{"compound": "Ag₂Ca₃F₈", "space_group": "P2/m, #10", "method": "DFT (LDA)", "calculated band gap [eV]": 2.1}
{"compound": "BiGaSb₂Te₆", "space_group": "Cm, #8", "system": "free-standing 2D crystal, 1L", "method": "HSE06+D3", "calculated band gap [eV]": 0.9}